First-principles data

Fe in Im-3m, substitutional Si (Fe site) at the 1/2⟨111⟩ dislocation of screw character, Burgers vector 1/2⟨111⟩, line along ⟨111⟩, one defect per 7.4 Å of line
functional: RPBE
remark: functionals differ widely in iron
Hirshfeld moment on the Si atom at the dislocation core: 0.09 Bohr magnetons